[r2SCAN meta-GGA] hexagonal Ru in P6₃/mmc, #194, interstitial Cl (Clᵢ) diffusion, rate-limiting transition state for 3D diffusion, Cl adjacent to 7 Ru: closest Cl-Ru contact = 2.04 angstrom, distance between the Cl atom and the closest Ru site of the perfect lattice = 1.52 angstrom, jump length of Cl = 1.60 angstrom
[r2SCAN+rVV10//rev-vdW-DF2] Mo(NH₂)F₅ adsorbate on the mixed molybdenum/nitrogen termination of beta-Mo₂N(001) (remark: the same calculation in rev-vdW-DF2 missed its lab check; may include the slab's own magnetism): formation energy ΔEf with respect to solid molybdenum and gaseous HF, NH₃ and H₂ = -6.52 eV
[r2SCAN on PBEsol geometries] orthorhombic NiSi in Pnma, #62, Ge randomly substituted for Si, concentration 24% on the silicon sublattice, 12.0 per 100 sites overall: Fermi-level DOS per atom = 0.27 states/(eV atom)
[transition-state theory on rev-vdW-DF2//r2SCAN+rVV10] methylated amorphous SiO₂ as a model for SiOCH, with 2.8 Si–CH₃ nm⁻² and 1.4 OH nm⁻², SiH3Cl adsorbed, 1.45 nm² supercell (remark: not checked against measurements; one patch of a glass that a learned potential made; the slab may have a lower form): activation energy of non-dissociative desorption at 250 °C (Arrhenius) = 0.31 eV, log10 of the molecular desorption rate constant in s⁻¹ at 150 °C = 11.6, log10 of the molecular desorption rate constant in s⁻¹ at 250 °C = 12.3, log10 of the molecular desorption rate constant in s⁻¹ at 350 °C = 12.7, log10 of the molecular desorption rate constant in s⁻¹ at 450 °C = 13.0
[PBE0-D3(BJ)//ωB97X-D3(BJ)] reaction NbF₂Cl₂(g) → NbF₂Cl(g) + Cl(g) (remark: not checked against measurements): ΔE_diss(0 K) = 4.09 eV
[transition-state theory on r2SCAN+rVV10] bare W(110) surface, reaction AlMe3 → AlMe2* + Me* (AlMe3 = trimethylaluminium) at a full inhibitor layer of (dimethylamino)trimethylsilane (bound by SiMe3(NMe2) → SiC5H14N* + ½ H2; 2.0 per nm²), in-plane cell area 1.48 nm², pressure of the gas 10 Pa (remark: not checked against measurements; with estimated vibrations): log10 of the forward turnover frequency in s⁻¹ at 250 °C, neglecting the reverse reaction = 4.4
[HSE06 hybrid DFT] wurtzite GaN in P63mc, interstitial F next to interstitial F, charge -1, spin 1/2, about Cs symmetry, nucleus: Ga with 4 N at 1.90 to 1.97 Å, 1.9 Å from the atom with the most spin, mean of 2 alike (remark: the isotropic part lacks core polarization): A_iso(⁶⁹Ga) = -90.1 MHz, dipolar hyperfine coupling T(⁶⁹Ga) (A∥ = A_iso + 2T) = -1.86 MHz
[r2SCAN+rVV10] thiophene adsorbed on bare RuAl(110), molecularly adsorbed at 1.00 per nm² (remark: at best metastable, as a reacted form is lower in r2SCAN+rVV10): shortest S(adsorbate)-Al(surface) bond length = 2.45 angstrom, shortest S(adsorbate)-Ru(surface) bond length = 2.34 angstrom, shortest C(adsorbate)-Ru(surface) bond length = 2.14 angstrom, maximum change in S–C bond length upon adsorption = 0.218 angstrom, maximum change in C–C bond length upon adsorption = 0.153 angstrom, maximum change in C–H bond length upon adsorption = 0.021 angstrom
[DD-PBE0] an interstitial N2 molecule in amorphous In-Ga oxide (In:Ga = 1:1), at a site beside a void where it rests at charge 0 as an N2 molecule, with N bonded to no metal, and N bonded to no metal, Fermi level at the conduction band minimum, against N2 gas (remark: a learned potential made the glass; not checked against measurements; without dispersion; one site in one model): formation energy at charge 0 = 1.15 eV
[ωB97X-D3(BJ)] gaseous Mo(PhEt)(CO)⁺, doublet, cation of: carbonyl(ethylbenzene)molybdenum: zero-point energy = 4.569 eV
[r2SCAN meta-GGA] β-Ga₂O₃ in C2/m, #12, Pt_Ga defect, Ga site surrounded by 6 O atoms averaging 2.00 Å away, m_tot(q = 0) = 1 μB, m_tot(q = -1) = 0 μB (remark: one charge would lose its carrier to a band; the host also self-traps holes; from an extrapolated curve; such barriers missed their lab check, and real ones can be far lower): ΔEb for h⁺ capture (Marcus), initial charge state -1 = 0.90 eV
[transition-state theory on optB88-vdW//r2SCAN+rVV10] bare Pt(111) surface, reaction SiMe2(NMe2)2 → C6H17N2Si* + H* (by C-H scission; SiMe2(NMe2)2 = bis(dimethylamino)dimethylsilane), in-plane cell area 1.07 nm², pressure of the gas 10 Pa (remark: r2SCAN+rVV10 missed its lab check on sticking probabilities; assumes that the H is carried off; its electronic state is in doubt): log₁₀ of the net reaction rate per surface site (s⁻¹) at 150 °C, side reactions ignored = 4.1, log₁₀ of the net reaction rate per surface site (s⁻¹) at 250 °C, side reactions ignored = 4.1, log₁₀ of the net reaction rate per surface site (s⁻¹) at 350 °C, side reactions ignored = 3.2, log₁₀ of the net reaction rate per surface site (s⁻¹) at 450 °C, side reactions ignored = 2.3
[HSE06 hybrid DFT] c-Si, In_Si-V_Si, charge -2, spin 1/2, about C2h symmetry, nucleus: Si with 4 Si at 2.35 to 2.36 Å, 3.92 Å from the atom with the most spin, mean of 4 alike: N↑ − N↓ in the atom's Voronoi cell = 0.014 electrons, s-projected spin magnetization within the atom's PAW sphere = 0.001 electrons, integrated p spin density inside the atomic PAW sphere = 0.006 electrons, d-projected spin magnetization within the atom's PAW sphere = 0.001 electrons
[rev-vdW-DF2] (0001) face of beta-Si₃N₄ carrying 6.0 NH₂ sites and 6.0 NH sites per nm², band of the N-H stretch of hydrogen-bonded NH bonded to two Si (one mode per cell) at the reacting site after the step N-H* + SiH3(NiPr2) → N-SiH3* + HNiPr2, cell area 1.5 nm² (remark: the product may have lower forms): average interatomic distance in the bonds that stretch = 1.030 angstrom
[HSE06 (relaxed in HSE06)] oxygen vacancy (V_O) in amorphous gallium zinc oxide with Ga:Zn = 1:5, 150-atom supercell, sample 2, EF at the CBM, referenced to ½O₂ (remark: a learned potential made the glass; not checked against measurements): combined formation (lowest) and long-range migration energy, E_f + Eb, in the +2 charge state = 4.46 eV
[ωB97M-V//ωB97X-D3(BJ)] the gas-phase ion-pair formation e⁻ + WO2Et2 → WO2Et⁻ (rearranged) + C2H5⁺ + e⁻ (remark: not checked against measurements): thermodynamic threshold energy at 0 K = 8.10 eV
[r2SCAN + Landauer transport] Ru segregated to the Σ3 (112)[11̄0] coherent twin STGB in body-centred cubic Mo, substitutional solute on the Mo site, 1.37 atoms nm⁻² (remark: this method missed its lab check on pure metals' clean boundaries; may not be converged): increase in resistance-area product over the clean boundary = 0 fΩ m², area-specific resistance = 0.661 fΩ m², average reflection probability R = 44.2 %, ballistic Landauer conductance per unit area = 0.6693 ×10¹⁵ S/m²
[PBE0-D3(BJ)/SMD//B3LYP-D4] the aqueous oxidation of the Si-Si bond of SiH(OSiH3)2-SiH3 (a cluster model of silicon's native oxide) by HO2⁻, 3 further explicit waters, etchant at 1 mol/L, multistep oxidation (remark: this method missed its lab check): overall free-energy barrier ΔG‡ (25 °C, largest climb from the reactants or any earlier minimum) = 28.0 kJ/mol, lg(k/s⁻¹) per bond from Eyring theory at 25 °C and c(etchant) = 1 mol/L = 7.9
[B2GP-PLYP-D3(BJ)//ωB97X-D3(BJ)] the gas-phase ion-pair formation e⁻ + BMe2(NHMe) → BMe2⁺ + NHMe⁻ + e⁻ (remark: not checked against measurements): thermodynamic threshold energy at 0 K = 11.16 eV
[rev-vdW-DF2] bilayer of WSSe (Se-W-S from the bottom) on MoSSe (Se-Mo-S from the bottom) in AbA CaC stacking, stacking sequence read from the bottom up, capital letters denote anions, lattice-matched by strain (remark: not checked against measurements; sensitive to the choice of valence shells): relative energy with respect to AbA BcB stacking = -8.98 meV per unit cell, spacing of the atomic planes bounding the van der Waals gap = 3.066 angstrom
[r2SCAN ΔSCF] zincite (ZnO), Se_O defect, charge +2, atom: Se with 1 O at 1.94 Å and 4 Zn at 2.39 to 2.61 Å, part of the defect (remark: such values missed their lab check, which had only other elements): initial-state Se 3d binding-energy shift with respect to the Se_O defect with charge 0 = 2.57 eV
[DFT-LDA] wurtzite AlN with Ga on 8.33% of the cation sites and Y on 8.33% of the cation sites, stress-free, one quasi-random Al40Ga4Y4N48 cell (remark: not checked against measurements): lattice parameter a = 3.150 angstrom, lattice constant c = 5.017 angstrom
[collision-limit rate theory on r2SCAN-D4//ωB97X-D3(BJ)] gas-phase protolysis CuCl + CH3CH(CH3)OH → Cu(CH3CH(CH3)O) + HCl (remark: the same calculation in ωB97M-V missed its lab check on rates; no saddle was found, and the real rate may be far lower; the pair may be trapped as a complex): log10 of an upper limit on the rate constant (cm³ molecule⁻¹ s⁻¹) at 100 °C in the high-pressure limit = -24.7, log10 of an upper limit on the rate constant (cm³ molecule⁻¹ s⁻¹) at 200 °C in the high-pressure limit = -21.6, log10 of an upper limit on the rate constant (cm³ molecule⁻¹ s⁻¹) at 300 °C in the high-pressure limit = -19.6, log10 of an upper limit on the rate constant (cm³ molecule⁻¹ s⁻¹) at 400 °C in the high-pressure limit = -18.2
[CCSD(T)//PBE0-D3(BJ)] gas-phase reaction BF3(thf) → BF3 + THF, thf: tetrahydrofuran: bond dissociation enthalpy at 298 K = 71.4 kJ/mol
[r2SCAN+rVV10] polar Pca2₁ phase of ZrO₂ with 6.25 cat.% Al and compensating vacancies on 1.56% of O sites, polar-phase (111) in-plane lattice, ε∥ = 0%, this phase in its lowest-energy epitaxial orientation, single quasirandom Zr₃₀Al₂O₆₃ supercell: average volume per cation = 33.59 Å³, average biaxial film stress σf (compressive negative) = -0.2 GPa
[r2SCAN meta-GGA] hexagonal Mg₃In in P6₃/mmc, #194, at the r2SCAN equilibrium geometry: Sharvin conductance per unit area through the (0001) plane = 0.730 ×10¹⁵ S/m², Sharvin conductance per unit area through the (101̄0) plane = 0.686 ×10¹⁵ S/m², Sharvin conductance per unit area through the (112̄0) plane = 0.705 ×10¹⁵ S/m², Sharvin conductance per unit area through the (101̄1) plane = 0.731 ×10¹⁵ S/m²
[scalar-relativistic MP2] an isolated pair of neutral H and Hg atoms, lowest electronic state found, classical scattering by the repulsive part of the potential, by centre-of-mass energy (remark: not checked against measurements): elastic momentum-transfer cross section Qm at 100 eV = 1.22 Å², elastic momentum-transfer cross section Qm at 300 eV = 0.612 Å², elastic momentum-transfer cross section Qm at 1000 eV = 0.239 Å², elastic momentum-transfer cross section Qm at 3000 eV = 0.0877 Å²
[transition-state theory on PBE0-D3(BJ)] gas-phase reaction SiH3(CH2tBu) → SiH2 + neopentane (remark: not checked against measurements): decadic logarithm of k∞ in s⁻¹ at a temperature of 200 °C = -17.1, decadic logarithm of k∞ in s⁻¹ at a temperature of 300 °C = -11.7, decadic logarithm of k∞ in s⁻¹ at a temperature of 400 °C = -7.9
[transition-state theory on r2SCAN+rVV10] bare TiN(100), reaction [C4H9O3P]H* + Ru(EtCp)2 → [C4H9O3P]Ru(EtCp)* + EtCpH (Ru(EtCp)2 = bis(ethylcyclopentadienyl)ruthenium) at a full inhibitor layer of butylphosphonic acid (bound by BuPO3H2 → PC4H10O3* + ½ H2; 5.6 per nm²), less one molecule per cell,, 1.78 nm² cell, gas at 10 Pa (remark: not checked against measurements; from a constrained structure, not a true saddle; the final products' energy is unknown; with estimated vibrations): log₁₀ of the net reaction rate per surface site (s⁻¹) at 150 °C, side reactions ignored = -73.0, log₁₀ of the net reaction rate per surface site (s⁻¹) at 250 °C, side reactions ignored = -59.2, log₁₀ of the net reaction rate per surface site (s⁻¹) at 350 °C, side reactions ignored = -49.8
[DFT (PBEsol)] V_O in a monoclinic-HfO₂(001) stack between Ti₃AlC(001) electrodes, site coordinated to 1 Al and 2 Hf, 2.0 Å from the electrode's surface plane at interface 2, 7.5×10¹³ cm⁻² (remark: one site in one model; the oxide holds a little charge at the Fermi level; only its sign was checked against measurements): shift of the metal/oxide barrier for electrons (positive toward higher effective work function) = 0.07 eV
[rev-vdW-DF2] SiFI adsorbed at the Ni-terminated (100) face of δ-Ni₂Si, with axes b < a < c (remark: an adsorbate has partly split): shortest adsorbate-to-substrate Si–Ni bond distance = 2.17 angstrom, shortest Si-Si bond length at the adsorbate/surface interface = 2.88 angstrom, shortest adsorbate-to-substrate I–Ni bond distance = 2.59 angstrom, r(F–Si) within the adsorbate = 1.61 angstrom, r(Si–I) within the adsorbate = 2.99 angstrom
[B2GP-PLYP-D3(BJ)//ωB97X-D3(BJ)] process MoOCl₃(g) + e⁻ → MoOCl₂(g) + Cl⁺(g) + 2e⁻ (remark: not checked against measurements): thermodynamic threshold energy at 0 K = 16.33 eV